Q: What does DFT (r2SCAN) give for TaRhPd (space group I4mm)?
A: The electrons per atom (filled shells, Ta 5d) is 3.7, the band centre from the Fermi level (filled shells, Ta 5d) is -3.06 eV, the electrons per atom (filled shells, Rh 4d) is 8.3, the band centre from the Fermi level (filled shells, Rh 4d) is -2.77 eV, the electrons per atom (filled shells, Pd 4d) is 9.2 and the band centre from the Fermi level (filled shells, Pd 4d) is -3.44 eV.

Q: What does DFT (r2SCAN) give for YBi$_2$O$_4$Cl (space group P4/mmm)?
A: The electrons per atom (filled shells, O 2p) is 5.0, the band centre from the valence band top (filled shells, O 2p) is -2.26 eV, the electrons per atom (filled shells, Cl 3p) is 5.6 and the band centre from the valence band top (filled shells, Cl 3p) is -1.98 eV.

Task: estimate the DFT (r2SCAN) result for Ni7GeP2 (space group I4/mmm).
Answer: electrons per atom (filled shells, Ni 3d) 8.9, band centre from the Fermi level (filled shells, Ni 3d) -2.40 eV, electrons per atom (filled shells, Ge 4s) 1.5, band centre from the Fermi level (filled shells, Ge 4s) -10.16 eV, electrons per atom (filled shells, Ge 4p) 3.2 and band centre from the Fermi level (filled shells, Ge 4p) -4.87 eV

Q: What does DFT (r2SCAN) give for Mg$_{15}$Ag (space group P-6m2)?
A: The electrons per atom (filled shells, Ag 4d) is 9.9 and the band centre from the Fermi level (filled shells, Ag 4d) is -5.15 eV.